First-principles data

Task: estimate the scalar-relativistic CCSD(T) result for an isolated pair of neutral Sn and W atoms (lowest electronic state found, relative to the separate atoms) (remark: not checked against measurements).
Answer: interaction energy (0.45 Å apart) 5634.0 eV and interaction energy (1 Å apart) 282.0 eV

Q: What does PBEsol on r2SCAN+rVV10 geometries give for a free-standing (-101) film of 8 cation layers cut from monoclinic (P21/c) HfO2 (with 1 × (3 O replaced by 2 N) on each face per 35 Å² cell) (remark: not checked against measurements)?
A: The surface energy (mean of both faces, relative to the crystal and free NH3 and H2O at 0 K) is 3.35 J/m2, the energy relative to the bulk monoclinic (P21/c) phase and free NH3 and H2O at 0 K is 906.9 meV per cation, the energy change from the bare film (per 3 O replaced by 2 N, taking up NH3 and giving off H2O, negative if favorable) is 4.018 eV and the magnitude of the difference between its faces' vacuum levels is 0.00 eV.

Task: estimate the r2SCAN+rVV10 result for polar orthorhombic Hf₀.₇₅Zr₀.₂₅O₂ (S.G. 29, Pca21), 3.12% O site vacancies, uncompensated (0 GPa, Hf₂₄Zr₈O₆₂ quasirandom supercell, single configuration, single domain, 1-axis on the long axis, 3-axis on the polarization vector as defined from cubic fluorite) (remark: not checked against measurements).
Answer: elastic constant C44 95 GPa, elastic constant C55 95 GPa and elastic constant C66 137 GPa

Task: estimate the transition-state theory on r2SCAN+rVV10 (no better than guessing on published processes) result for the initial uptake of tricarbonyl(trimethylenemethane)ruthenium after the inhibitor acetylacetone (enol) (100 Pa; a layer with a one-molecule gap in each cell wherever it stays) on wurtzite CoO(0001) with 5.7 bridging OH per nm² (a model of cobalt's native oxide) versus amorphous SiO2 with 4.1 OH per nm² (precursor at 10 Pa) (remark: this method missed its lab check on sticking probabilities; first steps on ideal surfaces, not a film's selectivity; one patch of a glass that a learned potential made; the reference surface relaxed to a lower form; the slab has a lower form; this approach missed its lab check on selectivity; uptake on oxidised Co may be too high).
Answer: log10 of the uptake rate on oxidised Co over that on SiO2 (150 °C) -2.3

Q: What does r2SCAN+rVV10 give for the etch step (*Ge)(*Si)SiH2 + H(g) → (*Ge)SiH3 + *Si• (H• breaking the Si-Si back bond; once the site has reacted with 1 H2) on (100)-oriented Si₀.₅Ge₀.₅ with a 2×1 surface whose dimer atoms each carry one H (at a site with one Si that starts bonded to H at 1.49, H at 1.49, Si at 2.35 and Ge at 2.39 Å, whose 2.35 Å bond breaks, 1.22 nm² cell) (remark: its k-points omit Γ, so the gap may be too wide; one random arrangement of the alloy)?
A: The calculated gap of the thin slab with its surface states (before the step) is 1.75 eV and the calculated gap of the thin slab with its surface states (with the products adsorbed) is 0.85 eV.

Task: estimate the HSE06-D3(BJ)//r2SCAN+rVV10 with a ωB97M-V cluster correction result for the etch step (*Si)3Si• + BCl3(g) → (*Si)3SiCl + BCl2(g) (the dangling bond taking Cl from BCl3) on hydrogen-terminated silicon (111) with one Si-H bond per top-layer atom (1.15 nm² supercell) (remark: r2SCAN+rVV10 missed its lab check on barriers; semilocal DFT tends to lower or remove radicals' barriers).
Answer: transition-state energy (relative to the separated reactants) 0.83 eV and reverse barrier (from the adsorbed products) 0.25 eV

Task: estimate the PBE0-D3(BJ)//ωB97X-D3(BJ) result for the gas-phase dissociation Al(MeCp)Me2 → Al(MeCp)Me + CH3 (remark: not checked against measurements).
Answer: bond dissociation energy at 0 K 3.16 eV

Q: What does dielectric-dependent range-separated hybrid r2SCAN give for a single Se vacancy in suspended monolayer 2H-WSe₂ subjected to 2% equibiaxial tension?
A: The most stable charge with Fermi level in mid gap is 0.00 e, the highest stable charge is 0.00 e and the lowest stable charge is -1 e.